First-principles data

Formula & Space group & System & Theory & Remark & Energy per atom referenced to the Fmm2 atomic arrangement [meV atom⁻¹] \\
\hline
AgHg₂InSe₂S₂ & P1, no. 1 & - & CAM-B3LYP & doubtful: it includes the strain energy of another functional's geometry & -0.561 \\
Ag₃ZrSe₄ & Pmm2, no. 25 & - & HSE06 & doubtful: it includes the strain energy of another functional's geometry & 31.68 \\
Li₂CdSiS₂Se₂ & Pm, no. 6 & - & MS2 & doubtful: it includes the strain energy of another functional's geometry & 1.097 \\
CuAu₃Ag₂In₄Sn₂ & C2, no. 5 & - & PET-MAD-S 1.6 (machine-learned potential) & doubtful: a label or description may not fit the structure that was computed & 0.142 \\
Pb2SeS3 & Cmmm & - & r2SCAN & - & -1.944 \\
In₂Ga₂Te₃S & Cmmm, no. 65 & - & r2SCAN & - & 0.501 \\
SnAl2GeP4 & Amm2 & Amm2 order with 0% unlike pairs & HSE06 & doubtful: it includes the strain energy of another functional's geometry & 3.309 \\
Rh2CuNiAl2 & Cmcm & - & HSE06 & doubtful: it includes the strain energy of another functional's geometry & -9.045 \\
Cu₂HgSiSe₂Te₂ & Aem2, no. 39 & - & PBEsol & - & 24.69 \\
Zr₄N₄BrClI₂ & C2, no. 5 & - & SOGGA & doubtful: it includes the strain energy of another functional's geometry & -9.312 \\
Cs2SnBrCl3I2 & Cm & - & r2SCAN & - & 3.784 \\
Cu2CdSnS2Se2 & C2 & - & optB88-vdW & doubtful: it includes the strain energy of another functional's geometry & 2.494 \\